Na6CoS4 [P6_3mc, No. 186] | r2SCAN shifted to the HSE06 gap | n_o(589 nm): 1.95 | refractive index n_c at 589 nm: 1.94
SrSc2O4 [C2/c, No. 15] | r2SCAN | elastic stiffness constant C46: 0.6 GPa
Sr2CaAu [Cmcm, No. 63] | r2SCAN | worst-axis ρ_0λ: 32.7 ×10⁻¹⁶ Ω m²
Na2MoF6 [P4_2/mnm, No. 136] | r2SCAN+U | m_n* parallel to the (001) plane: 17 m0